First-principles data

GdAuCu$_4$ (F$\bar{4}$3m, no. 216), neutral carbon at an interstitial site, supercell of 24 atoms | HSEsol | DOS near E$_F$ (about ±0.4 eV) 0.307 states/eV per atom | spin polarization P close to the Fermi level -8.36 % | net spin magnetization integrated over the cell 28.97 μ_B | maximum local spin moment 7.091 μ_B
HfPd$_3$Al$_2$ (P$\bar{3}$m1, no. 164), (10$\bar{1}$0) surface plane, 11.5 Å thick film | PBEsol | work function φ 3.8 eV
Mg$_3$RhCu$_2$In$_3$ (P$\bar{6}$2m, no. 189), (10$\bar{1}$0) surface plane, 6.6 Å thick film | BLYP (remark: doubtful: it includes the strain energy of another functional's geometry) | E$_{surf}$ 0.6 J/m²
YInGeS4 (P21), Zr substituting for Y, 1 in 4 | mBJ | calculated width of the largest electronic gap close to E$_F$ 1.304 eV | calculated energy separation between the highest filled and lowest empty states 0.582 eV
Hf5GaSb3 (P63/mcm), Ge substituting for Ga, 1 in 4 | HSE06 | energy of substitution -0.2 eV
Fe$_3$Pt$_6$MnNi$_2$ (C2/m, no. 12) | HSE12s (remark: not the ground state) | calculated energy gap 0.0 eV
LuH2O2Cl (P21/m), (010) surface, 3.5 Å film | optB88-vdW | electron affinity (EA) 1.9 eV
Ta$_2$Nb$_3$VGe$_4$ (Amm2, no. 38) | PET-OMAD-S (machine-learned potential) | enthalpy of formation -0.4 eV per atom